Computed values

Sr2MnZrO6 (Fm-3m)
functional: r2SCAN+U
formation energy: -3.12 eV/atom

FeMoO4 (P-1)
functional: r2SCAN
formation energy: -1.89 eV/atom
experiment: FeMoO4 (phase not stated): formation enthalpy -1075 kJ/mol (298 K)

PbGeS3 (P21/c)
functional: r2SCAN+rVV10
formation energy: -0.55 eV/atom

LaSiBO5 stillwellite (P31)
functional: r2SCAN
formation energy: -3.25 eV/atom

Nb2Te2Se (C2/m)
functional: r2SCAN
formation energy: -0.69 eV/atom

Ni7SbAs2 (I4/mmm)
functional: r2SCAN
formation energy: -0.18 eV/atom

Li2BeSiS4 (Pc)
functional: r2SCAN+rVV10
formation energy: -1.23 eV/atom

ZrNi4Ge2 (P42/mnm)
functional: r2SCAN
formation energy: -0.47 eV/atom